formula  system  functional  remark  result
gaseous HfCl3(O2CH)  name: trichloro(formato)hafnium  ωB97X-D3(BJ)  -  smallest Cl–Hf–O bond angle 90 deg; θ_max(Cl–Hf–O) 149 deg; O–Hf–O valence angle 59 deg
freestanding (001)-oriented film of θ-phase Al2O3 (C2/m, 8 cation layers thick)  Miller indices referred to a 11.8 × 2.9 × 5.6 Å cell, clean surface  PBEsol on r²SCAN+rVV10 geometries  not checked against measurements  γ_surf (mean of both faces) 1.92 J/m²; energy relative to the bulk α (corundum, R-3c) phase 350.6 meV per cation; energy of the crystal that it was cut from relative to the bulk α (corundum, R-3c) phase 94.7 meV per cation; absolute value of the vacuum-level discontinuity across the film 0.00 eV